When a C atom (in CO; bonded to O, and to O and Ir of the surface) of reacted dicobalt hexacarbonyl tert-butylacetylene (split into C10H10Co2O4 (on Ir), CO (on Ir and O) and CO2 (with O from the slab, with no bond to the surface)) on Ir(111)-(2×2) with 0.25 ML of O in fcc sites (areal coverage of 0.98 per square nanometer) is calculated with r2SCAN+rVV10 (remark: other products may be lower), the length of the C–O bond is 1.21 Å, the carbon–oxygen bond distance to the surface is 1.30 Å, the carbon–iridium bond distance to the surface is 2.09 Å and the height above the topmost non-hydrogen atom of the adsorbate-free surface is 0.8 Å.
We ran r2SCAN+rVV10 on a C atom (in C12H27HfO3; bonded to O and 3 C; one of 3 alike) of the adsorbed product of the step N-H* + Hf(OtBu)4 → N-Hf(OtBu)3* + tBuOH on (0001)-oriented β-Si3N4 with surface concentrations of 6.0 × 10¹⁴ NH2/cm² and 6.0 × 10¹⁴ NH/cm² (areal coverage of 0.67 per square nanometer) (remark: the product may have lower forms) and found that its length of the C–O bond is 1.42 Å, its shortest C–C bond length is 1.52 Å, its d_max(C–C) is 1.53 Å and its height above the topmost non-hydrogen atom of the adsorbate-free surface is 3.2 Å.
When a C atom (in CO; bonded to O, and to 3 Co of the surface) of reacted Mo(CO)6 (split into C5MoO5 (on Co) and CO (on Co)) on clean Co(0001) (areal coverage of 1.19 per square nanometer) is calculated with r2SCAN+rVV10 (remark: other products may be lower), the length of the C–O bond is 1.18 Å, the shortest C–Co bond length to the surface is 1.92 Å, the length of the longest bond from carbon to surface cobalt is 2.02 Å and the height above the topmost non-hydrogen atom of the adsorbate-free surface is 1.4 Å.
We ran r2SCAN+rVV10 on a C atom (bonded to O and Co; one of 2 alike) of intact adsorbed Co(CO)3(NO) on pristine NiAl (110) facet (areal coverage of 1.08 per square nanometer) and found that its length of the C–O bond is 1.14 Å, its length of the C–Co bond is 1.76 Å and its height above the topmost non-hydrogen atom of the adsorbate-free surface is 3.5 Å.
We ran r2SCAN+rVV10 on a C atom (bonded to O and 2 C, and to Ti of the surface) of intact adsorbed hexafluoroacetylacetone (enol) on TiN(111), with a full layer of O in the places of the next N, and H on one O in three (coverage 1.08 per nm²) (remark: an idealized termination; a bond of the surface opens) and found that its length of the C–O bond is 1.39 Å, its shortest C–C bond length is 1.46 Å, its d_max(C–C) is 1.50 Å, its carbon–titanium bond distance to the surface is 2.07 Å and its height above the topmost non-hydrogen atom of the adsorbate-free surface is 2.6 Å.
We ran r2SCAN+rVV10 on a C atom (bonded to O and 2 C, and to O of the surface) of intact adsorbed acetylacetone (enol) on surface-hydroxylated m-HfO2(-111) (2.3 OH_t and 2.3 OH_br per nm²) (areal coverage of 0.76 per square nanometer) (remark: at best metastable, as a reacted form is lower; a bond of the surface opens) and found that its length of the C–O bond is 1.48 Å, its shortest C–C bond length is 1.51 Å, its d_max(C–C) is 1.52 Å, its carbon–oxygen bond distance to the surface is 1.40 Å and its height above the topmost non-hydrogen atom of the adsorbate-free surface is 1.0 Å.
We ran HSE06 at r2SCAN's lattice on Al on the Si site next to C on the O site in low quartz (SiO2) (q = +3, point group C1) (remark: the structure may be metastable in r2SCAN) and found that its bond length r(C–O) in the defect centre is 1.110 Å.
We ran PBEsol at r2SCAN's lattice on C on the O site next to Ti on the Ga site in β-Ga2O3 (charge +1, at a 3-fold site of O and a 6-fold site of Ga, Cs symmetry) and found that its bond length r(C–O) in the defect centre is 1.528 Å.
We ran r2SCAN+rVV10 on a C atom (bonded to O and Ru, and to 3 Mo of the surface) of intact adsorbed RuCpEt(CO)2 on Mo(110) with half a monolayer of O adsorbed at three-fold hollows in a (2×1) pattern (areal coverage of 0.89 per square nanometer) and found that its length of the C–O bond is 1.29 Å, its length of the C–Ru bond is 1.89 Å, its shortest C–Mo bond length to the surface is 2.30 Å, its length of the longest bond from carbon to surface molybdenum is 2.52 Å and its height above the topmost non-hydrogen atom of the adsorbate-free surface is 0.6 Å.
We ran r2SCAN+rVV10 on a C atom (in C10H14InO4; bonded to O and 2 C; one of 4 alike) of the adsorbed product of the step O-H* + In(acac)3 → O-In(acac)2* + Hacac on amorphous InGaZnO4 bearing 6.9 OH groups per square nanometer (areal coverage of 0.86 per square nanometer) (remark: one small patch, and a learned potential made the glass; the surface is metastable, as it has a lower form; the product may have lower forms) and found that its length of the C–O bond is 1.27 Å, its shortest C–C bond length is 1.40 Å, its d_max(C–C) is 1.50 Å and its height above the topmost non-hydrogen atom of the adsorbate-free surface is 2.7 Å.
We ran r2SCAN+rVV10 on a C atom (in C5H7O2; bonded to O and 2 C, and to N of the surface) of reacted acetylacetone (enol) (split into C5H7O2 (on Al and N) and H (on N)) on pristine AlN (10-10) facet (areal coverage of 1.08 per square nanometer) (remark: other products may be lower) and found that its length of the C–O bond is 1.41 Å, its shortest C–C bond length is 1.52 Å, its d_max(C–C) is 1.53 Å, its carbon–nitrogen bond distance to the surface is 1.56 Å and its height above the topmost non-hydrogen atom of the adsorbate-free surface is 1.6 Å.
We ran r2SCAN+rVV10 on a C atom (bonded to O, and to Ru of the surface) of intact adsorbed CO on Ru(0001) fully covered with fcc-site H (areal coverage of 0.99 per square nanometer) and found that its length of the C–O bond is 1.15 Å, its carbon–ruthenium bond distance to the surface is 1.85 Å and its height above the topmost non-hydrogen atom of the adsorbate-free surface is 2.3 Å.